Calculated properties

The (010) face of NiIrY2 (space group Amm2) (3.9 Å thin film) was studied in r²SCAN+rVV10, where its density of states within about 0.2 eV of the Fermi level equals 0.623 states/eV per atom. Within r²SCAN+D3(BJ), the (001) face of AuCaSr2 (space group Pnma) (10.7 Å thin film) is found to have a density of states within about 0.2 eV of the Fermi level of 0.895 states/eV per atom.